First-principles data

crystal; case; theory; remark; initial-state Ga 1s core-level shift (CLS) from the mean Ga binding energy in the defect-free film [eV]; initial-state Ga 1s core-level binding energy shift relative to the same atom in the defect-free structure [eV]
InGaZnO4 with an amorphous structure; "Ga atom (bonded to 5 O; 3.55 Å from the defect) at an O vacancy holding one H (charge +1; as H on metal; the missing O was bonded to 1 In, 1 Ga and 2 Zn; nearest metals Ga at 2.0 Å, Zn at 2.2 Å, Zn at 2.4 Å, In at 3.0 Å and Ga at 3.1 Å)"; r2SCAN meta-GGA; "not checked against measurements; a learned potential made the glass; without the cell's charged background, about 0.2 eV higher per unit of positive charge; with the core hole its sign may differ"; 0.06; -0.05